Simulation summary

DFT-PBE gives monoclinic Ba2LaNbO6 (space group C2/m) (-3.6% biaxial strain in the (001) plane) a computed bandgap energy of 2.94 eV.
DFT-PBE gives a two-dimensional crystal of WZrS4 (+0.5% uniaxial strain in its plane, at right angles to a shortest lattice vector) a WF of 6.06 eV.
PET-OMat-S (machine-learned potential) gives cubic ordered K0.5Rb0.5CdF3 (space group Fm-3m) an atomic volume of 18.1 Å³/atom.
DFT-PBE gives monoclinic ordered SnS0.75Se0.25 (space group C2/m) a formation energy per atom of -0.41 eV atom⁻¹.
DFT-PBEsol predicts that cubic NdNiO3 (at 3 GPa) has a lattice parameter a of 3.715 Å, a ρ of 8.130 g/cm^3, an average nearest-neighbor distance of 2.011 Å and an avg. NN distance at the Nd site (12 neighbors) of 2.627 Å.
LAK predicts that a two-dimensional crystal of InScSTe2 (+1% biaxial strain in its plane) (remark: doubtful) has an ionization potential (IP) of 5.40 eV.
r2SCAN+rVV10 gives hexagonal ordered Sn0.5Si0.5C (space group P-6m2) (on the lattice of GeSiC2) a single-crystal elastic constant C11 of 607.7 GPa, a single-crystal elastic constant C12 of 450.6 GPa, a single-crystal elastic constant C13 of 32.29 GPa, a single-crystal elastic constant C33 of 37.65 GPa and a single-crystal elastic constant C44 of -19.07 GPa.
DFT-PBEsol gives monoclinic ordered Sn0.5Si0.5O2 (space group P2) a harmonic mean of the directional hole effective masses of 5.449 mₑ.
WC predicts that orthorhombic LuTaO4 (space group Cmmm) has a formation energy per atom of -3.35 eV atom⁻¹.
r2SCAN+rVV10 gives cubic SnS (space group F-43m) a relative energy E_rel (reference: Pnma structure) of 439.6 meV atom⁻¹.
PBE+D3(BJ) predicts that Na2La2Si3O10 (space group I4/mmm) has a computed E_g^dir of 3.603 eV.
DFT (r2SCAN) gives tetragonal ordered SnS0.5Se0.5 (space group P4/mmm) (+0.8% uniaxial strain along [100]) an atomic volume of 26.0 Å³/atom.
LDA (VWN) predicts that a two-dimensional crystal of ordered MgCl0.5Br1.5 has a computed bandgap energy of 4.59 eV.
GFN1-xTB (tight binding) predicts that hexagonal ordered Si0.5Ge0.5C (space group P-6m2) (-1.5% biaxial strain in the (10-10) plane) (remark: without LO-TO splitting) has a maximum zone-center phonon frequency (no LO-TO splitting) of 904 cm^-1.
DFT (LDA) gives NaSr2TaS6 (space group Fm-3m) an electronic DOS in a window of about ±0.2 eV centered on the Fermi energy of 0.780 states/eV per atom.
PBE+U gives t-LaVO4 a largest local spin magnetic moment μ_spin of 0.000 Bohr magnetons.